Simulation summary

At the LDA level, Cu substituting for Cd in CdZn4O5 (I-4m2) (1 in 5) (remark: doubtful) shows a net magnetic moment of the simulation cell (spin only) of 0.000 μ_B and a highest spin magnetic moment among all atomic sites of 0.000 μ_B.
At the vdW-DF-cx level, InMn3Ti5 (Imm2) (remark: doubtful: it includes the strain energy of another functional's geometry) shows a ΔEf of -0.16 eV/atom.